Calculated properties

When Pd8Al (I4/mmm) is calculated with DFT (PBEsol) (remark: without LO-TO splitting), the highest zone-center phonon is 236 cm-1. When Fe₂PtPdNi₂ (P4/mmm) is calculated with PET-OMat-S (machine-learned potential) (remark: without LO-TO splitting), the highest zone-center phonon is 255 cm-1. We ran DFT (PBEsol) on ZrCo4P2 (P42/mnm) (remark: without LO-TO splitting) and found that its highest zone-center phonon is 414 cm-1. When HfZrTiS₆ (Cm) is calculated with PET-OMat-S+D3(BJ) (machine-learned potential) (remark: without LO-TO splitting), the highest zone-center phonon is 354 cm-1. We ran PET-MAD-S 1.6 (machine-learned potential) on Pt4Pd5Zn (Pmmm) (remark: without LO-TO splitting) and found that its highest zone-center phonon is 204 cm-1. We ran DFT (PBEsol) on Na₂Li₂IrO₄ (C2/m) (remark: without LO-TO splitting) and found that its highest zone-center phonon is 589 cm-1. When Ta₃Mo₄ (R-3m) is calculated with DFT (PBEsol) (remark: without LO-TO splitting), the highest zone-center phonon is 242 cm-1. We ran PET-OMat-S (machine-learned potential) on Ba₂SrZn₂Ga₂ (R-3m) (remark: without LO-TO splitting) and found that its highest zone-center phonon is 155 cm-1. When AuCoF₆ (P-1) is calculated with rVV10 (remark: without LO-TO splitting), the highest zone-center phonon is 643 cm-1. We ran SevenNet-0 (machine-learned potential) on Sr₂Sb₂Te (I4/mmm) (remark: without LO-TO splitting) and found that its highest zone-center phonon is 113 cm-1. When Ba₂Sr₂P₂O (I4/mmm) is calculated with SevenNet-l3i5 (machine-learned potential) (remark: without LO-TO splitting), the highest zone-center phonon is 325 cm-1. We ran PET-OMat-S (machine-learned potential) on W₄Mo₄Cr (Fmmm) (remark: without LO-TO splitting) and found that its highest zone-center phonon is 259 cm-1. We ran PET-OMat-S (machine-learned potential) on MnCo₅Ga₂ (I4/mmm) (remark: without LO-TO splitting) and found that its highest zone-center phonon is 268 cm-1. We ran rVV10 on Hf3Ti2Se10 (C2/m) (remark: without LO-TO splitting) and found that its highest zone-center phonon is 271 cm-1. When half-Heusler TaCoSn (F-43m) is calculated with DFT (PBEsol) (remark: without LO-TO splitting), the highest zone-center phonon is 263 cm-1. When Ir₅InAl₄ (P4/mmm) is calculated with PET-MAD-S 1.6 (machine-learned potential) (remark: without LO-TO splitting), the highest zone-center phonon is 435 cm-1.